r2SCAN + harmonic transition-state theory gives a Si dangling bond (backed by three O) near the interface of SiO2 on Si(001) (3.1 Å into the amorphous SiO2 from interface 1, total charge 0, reaction: Si• + HCl → Si-Cl + H) (remark: one path at one site in one model; only H's modes are counted, with one too many at the saddle; no tunnelling; not checked against measurements) a hydrogen/deuterium rate ratio of the forward reaction at 125 °C of 2.2, a hydrogen/deuterium rate ratio of the forward reaction at 400 °C of 1.5, a H/D KIE for the reverse step at 125 °C of 0.7 and a H/D KIE for the reverse step at 400 °C of 0.9.